First-principles data

We ran r2SCAN on hexagonal barium cobaltate (remark: the magnetic order is undecided) and found that its magnetic moment per atom is 0.2 μ_B/atom.